{"formula": "Ti4PdAl", "sg": "No. 123", "xc": "DFT-r2SCAN", "rigidity modulus [GPa]": 58.7, "modulus of elasticity [GPa]": 154, "Poisson's ratio": 0.31, "mass density [g cm⁻³]": 5.54, "bulk modulus of elasticity [GPa]": 134, "AU": 2.2}
{"formula": "CeCuSb2", "sg": "No. 129", "xc": "DFT-r2SCAN", "DOS at the Fermi level [per eV per atom]": 0.48}
{"formula": "Na2Nb3F9", "sg": "C2/m", "xc": "DFT-r2SCAN", "average volume of sodium atoms by Bader partitioning [Å³]": 9.7, "average volume of niobium atoms by Bader partitioning [Å³]": 12.3, "average volume of fluorine atoms by Bader partitioning [Å³]": 16.3}
{"formula": "CoNi2", "sg": "No. 12", "xc": "DFT-r2SCAN", "DOS at the Fermi level [per eV per atom]": 0.97}
{"formula": "Bi3In5S12", "sg": "No. 12", "xc": "r²SCAN+SOC", "r²SCAN energy gap with spin-orbit interaction [eV]": 1.52}
{"formula": "Mg6AuGa2", "sg": "No. 189", "xc": "DFT-r2SCAN", "hyperbolic bandwidth [eV]": 0.00, "⟨ε2^inter⟩ (800–2500 nm)": 55}
{"formula": "Ag2GeTe4", "sg": "No. 121", "xc": "r²SCAN+rVV10", "average Bader charge of Ag [e]": 0.09, "average Bader charge of Ge [e]": 0.42, "average Bader charge of Te [e]": -0.15}
{"formula": "ScMgPdSn", "sg": "F-43m", "xc": "DFT-r2SCAN", "rigidity modulus [GPa]": 15.6, "modulus of elasticity [GPa]": 44.0, "Poisson's ratio": 0.41, "mass density [g cm⁻³]": 6.32, "bulk modulus of elasticity [GPa]": 85.2, "AU": 23}
{"formula": "IrVI6", "sg": "No. 162", "xc": "r²SCAN+U+rVV10", "calculated electronic band gap [eV]": 0.7}
{"formula": "SrLaMg2Ru", "sg": "No. 123", "xc": "DFT-r2SCAN", "Im ε_inter at ħω = 3 eV": 9.9, "Im ε_inter at ħω = 5 eV": 4.5}
{"formula": "RbKNaF4", "sg": "Cmc21", "xc": "DFT-r2SCAN", "CBM effective mass [m_e]": 11.00}
{"formula": "SrBe2(PO4)2", "sg": "No. 14", "xc": "DFT-r2SCAN", "K/μ": 1.68, "longitudinal elastic wave velocity (vl) [km/s]": 6.86, "shear sound velocity [km/s]": 3.95, "average sound speed v_avg [km/s]": 4.39, "Debye temperature (ΘD) [K]": 577, "minimum phonon thermal conductivity [W m-1 K-1]": 1.6}
{"formula": "Tl3AgNp2S6", "sg": "No. 12", "xc": "r²SCAN+rVV10", "effective mass of holes at an angle of 8° to [10−1] [m_e]": 0.54, "hole effective mass along the b axis [m_e]": 1.4, "effective mass of holes at an angle of 16° to [101] [m_e]": 1.8}
{"formula": "Ta4Mn5Al", "sg": "No. 123", "xc": "DFT-r2SCAN", "ρλ along the worst axis [×10⁻¹⁶ Ω m²]": 108, "spin polarization of the current [%]": 5}
{"formula": "La2Pt3CuGe4", "sg": "P-4m2", "xc": "DFT-r2SCAN", "shortest Pt–Ge distance [Å]": 2.51, "shortest Cu–Ge distance [Å]": 2.53, "shortest La–Pt distance [Å]": 3.32}
{"formula": "SrGd2PdO5", "sg": "No. 127", "xc": "DFT-r2SCAN", "EFG tensor eigenvalue Vzz for Sr [×10²¹ V/m²]": -2.76, "asymmetry parameter of the electric field gradient at Sr": 0.00, "size of the Sr NMR quadrupolar coupling CQ [MHz]": 20.4, "highest ν_NQR(Sr) [MHz]": 3.39, "EFG tensor eigenvalue Vzz for Gd [×10²¹ V/m²]": 8.34, "asymmetry parameter of the electric field gradient at Gd": 0.60}
{"formula": "CsICl6", "sg": "No. 15", "xc": "DFT-HSE06", "calculated electronic band gap [eV]": 3.0}
{"formula": "Ca8AgSn2", "sg": "C2/m", "xc": "DFT-r2SCAN", "Im ε_inter at ħω = 3 eV": 7.3, "Im ε_inter at ħω = 5 eV": 3.8}
{"formula": "Zr3Pd4Ge4", "sg": "No. 71", "xc": "DFT-r2SCAN", "volume per atom [Å3/atom]": 17}
{"formula": "PbInPuBr6", "sg": "No. 163", "xc": "r²SCAN+U", "μ0M [T]": 0.17}
{"formula": "C6H7Br2N", "sg": "No. 14", "xc": "r²SCAN+rVV10", "VB1–VB2 splitting [eV]": 0.00}
{"formula": "KPbScBr6", "sg": "No. 163", "xc": "r²SCAN+rVV10 shifted to the HSE06 gap", "long-wavelength refractive index": 1.91, "ion-clamped dielectric constant": 3.65, "index of refraction at 589 nm": 1.98, "static electronic birefringence": 0.073, "birefringence value (Δn) at λ = 589 nm": 0.090, "Abbe coefficient": 19}
{"formula": "Mn2Fe5AlB2", "sg": "No. 127", "xc": "DFT-r2SCAN", "μ0M [T]": 0.34, "spin polarization of the density of states at the Fermi level [%]": 99}
{"formula": "BiCrCl6", "sg": "No. 5", "xc": "r²SCAN+U+rVV10", "volume per atom [Å3/atom]": 27}